First-principles data

Q: What does r2SCAN give for an In atom (with a share of the trapped electrons; neighbours O at 2.11, 2.26, 2.28 and 2.52 Å; nearest metal Ga at 2.64 Å; 2.87 Å from the defect) at interstitial H (charge -1; as a hydroxyl; nearest metals Ga at 2.4 Å, Ga at 2.4 Å, In at 2.6 Å, In at 2.7 Å and In at 2.9 Å) in amorphous InGaZnO4 (cooled at 3 K/ps) (remark: such values missed their lab check, which had only other elements; a learned potential made the glass; metals trap two of the electrons, and in HSE06 such forms are almost never as stable as charge +1)?
A: The quadrupole coupling C_Q of ¹¹⁵In is -417 MHz and the field-gradient asymmetry η is 0.65.